Simulation summary

1. orthorhombic Sc2Nb2SnGe in Imma, no. 74: DFT-PBEsol (remark: doubtful: the cell and its end members may not have kept one structure) energy of mixing from ScNbGe and ScNbSn in the P4/nmm structure 22.97 meV/atom